We ran r2SCAN meta-GGA on InPt₄Sm (space group F-43m) and found that its unscreened plasma energy of free electrons is 3.57 eV, its lowest plasmon is 12.88 eV, its sunlight absorbed by an opaque piece is 42 %, its daylight through a 10 nm film is 15 % and its mean interband ε2 from 800 to 2500 nm is 39.
When Ca₂SeS (space group P4/nmm) is calculated with r2SCAN meta-GGA, the field gradient Vzz (Se) is 1.23 ×10²¹ V/m², the field gradient's asymmetry (Se) is 0.00, the field gradient Vzz (S) is -0.65 ×10²¹ V/m², the field gradient's asymmetry (S) is 0.00, the quadrupole coupling size (S) is 1.10 MHz and the highest NQR line (S) is 0.549 MHz.
We ran r2SCAN meta-GGA on AlAu₅Ag₄ (space group P4/mmm) and found that its formation energy is -0.1 eV per atom.
We ran r2SCAN meta-GGA on Bi₂AuPd₄ (space group C2/m) and found that its mean Bader basin volume (Pd) is 17.1 Å³, its mean Bader basin volume (Au) is 21.2 Å³ and its mean Bader basin volume (Bi) is 21.3 Å³.
When AlHfMg₁₄ (space group Amm2) is calculated with r2SCAN meta-GGA, the quadrupole coupling size (Al) is 10.2 MHz and the highest NQR line (Al) is 3.05 MHz.
When calcium tartrate (C₄H₄CaO₆) (space group C2/c) is calculated with r2SCAN+rVV10, the distance to the next valence band is 0.05 eV.
We ran r2SCAN meta-GGA on Li7P3S11 (space group P-1) and found that its nearest neighbours (P–S) is 2.00 Å and its nearest neighbours (Li–S) is 2.38 Å.
When V3Co5 (space group Cmmm) is calculated with r2SCAN meta-GGA, the plasma frequency is 2.53 eV, the rms Fermi velocity is 1.85 ×10⁵ m/s, the resistivity times mean free path is 15.5 ×10⁻¹⁶ Ω m², the lowest plasma frequency is 2.34 eV, the highest plasma frequency is 2.82 eV and the resistivity times mean free path along best axis is 13.3 ×10⁻¹⁶ Ω m².
When Sc2Pt4AlGe (space group Amm2) is calculated with r2SCAN meta-GGA, the shear modulus is 62.4 GPa, the Young's modulus is 166 GPa, the Poisson ratio is 0.33, the density is 12.2 g/cm³, the hydrostatic bulk modulus is 164 GPa and the universal anisotropy index is 1.4.
When Ni₂₁Ce₂B₆ (space group Fm-3m) is calculated with r2SCAN meta-GGA, the electrons per atom (filled shells, B 2p) is 2.8 and the band centre from the Fermi level (filled shells, B 2p) is -4.73 eV.
When RaSb2F12 (space group C2) is calculated with r2SCAN+rVV10, the mean Bader charge (Ra) is 1.82 e, the mean Bader charge (Sb) is 3.38 e and the mean Bader charge (F) is -0.72 e.
When In₂ScTlF₆ (space group R-3) is calculated with r2SCAN meta-GGA, the electrons per atom (filled shells, In 5s) is 1.7, the band centre from the valence band top (filled shells, In 5s) is -1.57 eV, the electrons per atom (filled shells, In 5p) is 0.5, the band centre from the valence band top (filled shells, In 5p) is -3.74 eV, the electrons per atom (filled shells, F 2p) is 5.6 and the band centre from the valence band top (filled shells, F 2p) is -4.26 eV.